With r2SCAN, we obtain for Y2AgCd (P4/mmm, #123) a mean atomic volume of 25 Å³/atom.
With PBEsol, we obtain for a neutral O vacancy in Bi6SbO12 (R-3, #148) a change in total supercell magnetisation on introducing a vacancy of 0.00 μB.
With r2SCAN, we obtain for the (001) surface of ScTiN2 (P4/mmm) a surface formation energy of 1.5 J/m^2.
Calculations on a (112) slab of SrAgIn4 (Cmcm, #63) with r2SCAN+rVV10 yield a surface formation energy of 0.7 J/m^2.
Calculations on Th(SeO3)(SeO4) (P2_1/c, #14) with G0W0 with the Bethe-Salpeter equation (from r2SCAN) yield a calculated optical band gap (G0W0-BSE) of 6.09 eV, a G0W0-BSE energy of the first direct exciton of 6.11 eV and a calculated E_b of the optical-gap exciton of 1.28 eV.
Calculations on SnVO4 (Cmmm, #65) with r2SCAN+U yield an OH* binding free energy ΔG_OH of 0.35 eV, an oxygen evolution overpotential η of 1.22 V, a free energy change from *OH to *O of 0.98 eV and an absolute deviation of the OH* → O* reaction free energy from 1.6 eV of 0.62 eV.
With r2SCAN, we obtain for CaTi2SnO6 (Amm2, #38) a rigidity modulus of 53 GPa and a Young's modulus of 134 GPa.
With DD-RSH-CAM with spin-orbit coupling, we obtain for LaCO (C2/m) a calculated electronic band gap of 5.5 eV.
With r2SCAN, we obtain for the B interstitial in Hf3Cu4Si2 (P-62m, #189) a binding energy E_b of one inserted B atom of -1.03 eV, a ΔV on adding one B atom of 8.8 Å3 and a change in total magnetic moment of the cell on adding one B atom of 0.00 μB.
Experimentally, MnB2 (P6/mmm) has a work function of 4.14 eV (thermionic emission). Calculations on a (10-11) slab of ReB2-type manganese diboride with r2SCAN yield a work function Φ of 4.5 eV.
Calculations on Ca2HfO4 (Pbam, #55) with derived from HSE06, and from the study of self-trapping (r2SCAN, with the carrier's self-interaction removed), with any spin-orbit correction yield a calculated bandgap with any SOC correction, minus the depth of the electron polaron level of 4.67 eV.
With r2SCAN+rVV10, we obtain for the (10-2) surface of MnVTe3 (P21/m) a work function Φ of 5.2 eV.